At the r2SCAN meta-GGA level, substitutional In in diamond-cubic Ge (most favourable atomic arrangement for each defect charge) shows a relaxation volume (charge -1, Fermi level at the valence band top) of 11.4 Å³, a relaxation volume (charge -1, Fermi level at the conduction band bottom) of 3.9 Å³, a slope of the formation energy with tensile biaxial strain in the (001) plane (charge -1, Fermi level at the valence band top) of -66 meV/% and a slope of the formation energy with tensile strain under uniaxial stress along [110] (charge -1, Fermi level at the valence band top) of -33 meV/%.

At the r2SCAN-D4//ωB97X-D3(BJ) level, the gas-phase ion-pair formation e⁻ + AsH2(NEtMe) → AsH2⁻ + NEtMe⁺ (rearranged) + e⁻ (remark: not checked against measurements) shows a thermochemical threshold energy at 0 K of 6.19 eV.

At the rev-vdW-DF2 level, the reaction RuCp2* + H* → Ru(Cp)* + CpH* on Ru/Si-terminated CsCl-type RuSi(110) (remark: this method missed its lab check; the path may rise further; only an estimate, as no saddle converged) shows an activation barrier from the separately adsorbed reactants of 0.13 eV.

According to r2SCAN meta-GGA, InGaZnO4 (space group R3m) doped with 1.4×10²¹ cm⁻³ Sn on 11.1% of the Ga sites (crystal with Ga and Zn in separate layers, periodic array of neutral dopants, at the undoped r2SCAN lattice, site symmetry m) (remark: not checked against measurements; the cell's shape limits the site symmetry) has a mean nearest-neighbor distance of Sn of 2.012 Å, a shortest nearest-neighbor distance of Sn of 1.998 Å, a longest nearest-neighbor distance of Sn of 2.042 Å, a displacement of Sn from the lattice site of 0.02 Å and a mean nearest-neighbor distance of the replaced atom in the undoped host of 1.932 Å.

According to DFT-LDA, Al/Nb co-doped tetragonal HfO2 (P42/nmc) with 6.25% Al and 6.25% Nb on the cation sites (-2% biaxial strain relative to the polar phase's (001) plane, lowest-energy orientation for this phase, one Hf28Al2Nb2O64 SQS cell) (remark: the same calculation in r2SCAN+rVV10 missed its lab check; the tetragonal cell is distorted, and is tetragonal only on average) has a mean static permittivity (at fixed strain) of 26.3, a static permittivity normal to the film (at fixed strain, with its fourfold axis along the film's normal) of 17.9, a lowest principal static permittivity (at fixed strain) of 17.8, a middle principal static permittivity (at fixed strain) of 26.8 and a highest principal static permittivity (at fixed strain) of 34.2.

According to ωB97M-V/SMD//B3LYP-D4 with 12 explicit outer waters, the reaction [Fe(H2O)6]³⁺ + C2H8N2 ⇌ [Fe(C2H9N2)(OH)(H2O)4]³⁺ + H2O in aqueous solution (ligand, in any protonation state: ethylenediamine) (remark: this method missed its lab check; the method's mean absolute error on like measurements is 1.8 log units; a structure keeps a stray imaginary mode) has a log10 of the binding constant at 25 °C of 9.6 and a standard Gibbs energy of reaction at 25 °C of -54.6 kJ/mol.

According to r2SCAN meta-GGA, the C impurity in a Σ3 [1-10](112) symmetric tilt boundary of FCC Cu (number of solute atoms per unit GB area = 1.6 nm⁻²) (remark: this method missed its lab check) has a segregation energy from its most stable site in bulk Cu (negative if bound) (most stable site) of -0.57 eV.

At the ωB97M-V//ωB97X-D3(BJ) level, gaseous GeMe3(NHMe) (name: trimethyl(methylamino)germane) shows a change in the cation's energy on relaxing from the neutral's geometry of -0.65 eV.

At the RPBE//rev-vdW-DF2 level, Al adlayer on the Ni(111) surface (slab area 0.85 × 10⁻¹⁴ cm² per cell) (remark: not checked against measurements) shows a mean formation energy per adsorbate (1.2 per nm², against Al(s)) of -0.31 eV, a mean formation energy per adsorbate (9.4 per nm², against Al(s)) of -0.68 eV, a mean formation energy per adsorbate (11.8 per nm², against Al(s)) of -0.65 eV, a mean formation energy per adsorbate (14.2 per nm², against Al(s)) of -0.63 eV, a mean formation energy per adsorbate (15.3 per nm², against Al(s)) of -0.60 eV and a mean formation energy per adsorbate (18.9 per nm², against Al(s)) of -0.23 eV.

According to HSE06 hybrid DFT, a N atom occupying an O lattice site in corundum-type Ga2O3 (net charge -1 e) has an on-site force constant of N (softest direction) of 14.2 eV/Å², an on-site force constant of N (intermediate direction) of 25.1 eV/Å² and an on-site force constant of N (stiffest direction) of 31.3 eV/Å².

According to r2SCAN+rVV10, Re adatom on porous free-standing graphene lacking one six-atom ring, with 6 in-plane O atoms taking the place of the rim atoms (remark: not checked against measurements) has a barrier to pass through the sheet from where it lands of 0.30 eV.

At the rev-vdW-DF2 on r2SCAN+rVV10 geometries level, one He atom in organosilicate glass (SiCOH) with CH3/Si = 1 (Si22C22O33H66 model) (min.-energy site, 1 cell, d(center–nearest atom) = 2.59 Å in pristine glass, min. contact d(He···H) = 2.63 Å) (remark: not checked against measurements; the glass is a bond-switching model) shows a solution energy (from the free gas, negative if bound) of -0.04 eV.

At the transition-state theory on rev-vdW-DF2//r2SCAN+rVV10 level, the reaction HfCl4 → HfCl3* + Cl* at a full inhibitor layer of 1,2-ethanedithiol (bound by ethanedithiol → C2H4* + 2 S* + H2; 2.0 per nm²) on bare W(110) surface (1.48 nm² periodic slab, gas held at 10 Pa) (remark: not checked against measurements; an unconfirmed saddle; the inhibitors move aside, over an unknown barrier; with estimated vibrations) shows a log10 of the rate constant of the reaction from the adsorbed state in s⁻¹ (250 °C) of 11.2.

At the CCSD(T)//ωB97X-D3(BJ) level, the gas-phase ion-pair dissociation e⁻ + OsOF3 → OsOF2⁺ + F⁻ + e⁻ (remark: not checked against measurements; some of this molecule's thresholds have a large triples correction) shows a thermochemical threshold energy at 0 K of 10.07 eV.

According to PBE0-D3(BJ), gaseous Ti(MeCp)(OH)3 has a dipole moment of 1.90 D, a HOMO energy of -6.98 eV, a calculated HOMO-LUMO gap of 6.07 eV, a zero-point energy of 398.5 kJ/mol, a standard entropy at 298 K of 454 J/(mol K) and a harmonic wavenumber of the strongest infrared band of 3968 cm-1.

At the rev-vdW-DF2 on r2SCAN+rVV10 geometries level, one Ti atom on free-standing monolayer 1T-PtSe2 with one Pt vacancy (remark: not checked against measurements; may not be converged; the atom pulls one of the sheet's from its place; from below, a trap on the path costs more to leave) shows a barrier to pass through the sheet from where it lands (from above) of 4.72 eV and a barrier to pass through the sheet from where it lands (from below) of 0.25 eV.

At the PBEsol on r2SCAN geometries level, a recoiling N atom in Si3N4 (β-Si3N4 structure, on a threefold axis, bonded to 3 Si, 182-atom cell at 0 K, kicked along [-0.17 -0.01 0.19 -1], 70° from pointing at a bonded neighbour, on a line that passes 1.2 Å from the N atom 3.8 Å ahead, one trajectory after a recoil of 15.7 eV) (remark: not checked against measurements) shows an energy stored in the relaxed damage of 7.79 eV.

According to harmonic transition-state theory on r2SCAN+rVV10//rev-vdW-DF2, the reaction Cu(dmap)* + H* → Cu* + Hdmap* on Al-terminated θ-CuAl2(001) (Hdmap: 1-dimethylamino-2-propanol, dmap: 1-dimethylamino-2-propoxide) (remark: the same calculation in rev-vdW-DF2 missed its lab check on barriers; the surface itself rearranges; the saddle is only one stage's, and another may be higher; DFT didn't follow the whole path) has a log10 of the backward rate constant in s⁻¹ (300 °C, per site at unit coverages) of 9.2.

According to B2GP-PLYP-D3(BJ)//ωB97X-D3(BJ), the gas-phase dissociation GeMe2(NH2) → GeMe2 + NH2 (remark: not checked against measurements; a structure keeps a stray imaginary mode) has a bond dissociation energy at 0 K of 2.55 eV.

According to RPBE at r2SCAN's lattice, F on C's site next to a vacancy of C in 4H-SiC (space group P63mc) (4H polytype, charge -1, C1 symmetry, atom: the defect's F, with 1 Si as neighbours) has a single-atom (Einstein) wavenumber (stiffest axis, with all other atoms held) of 607 cm-1.

At the rev-vdW-DF2//r2SCAN+rVV10 level, the ligand transfer O* + NbCl5 → O-NbCl4* + Cl*, which hands Cl to a top Mo atom (originally bonded to 6 O) on bare alpha-MoO3(010) (periodic surface cell, 1.29 nm² in area) (remark: not checked against measurements; the slab may be too thin) shows an adsorption energy before reaction (negative if bound) of -0.65 eV and a reaction energy (from the separated reactants to the product) of 0.57 eV.

According to r2SCAN meta-GGA, an Au atom occupying a Mg lattice site in rock salt MgO (most favourable atomic arrangement for each defect charge) (remark: not checked against measurements) has a relaxation volume (charge -1, Fermi level at the valence band top) of 14.7 Å³, a relaxation volume (charge -1, Fermi level at the conduction band bottom) of 4.9 Å³, a slope of the formation energy with tensile biaxial strain in the (001) plane (charge -1, Fermi level at the valence band top) of -213 meV/% and a slope of the formation energy with tensile strain under uniaxial stress along [110] (charge -1, Fermi level at the valence band top) of -101 meV/%.

According to binary-encounter-Bethe (BEB) theory on Hartree-Fock orbitals with an ωB97M-V threshold, gaseous SiEt2Cl (name: chlorodiethylsilicon) (remark: not checked against measurements) has a peak total electron-impact ionization cross section of 17.3 Å² and an electron energy at the peak of the ionization cross section of 70 eV.

According to RPBE//rev-vdW-DF2, the dissociation of adsorbed Al(C2H5)2 into adsorbed Al(C2H5) and C2H5 on the Al-terminated Al3Ti(110) surface (remark: this method puts whole depositions too far uphill) has a reaction energy (each species adsorbed separately) of -0.09 eV.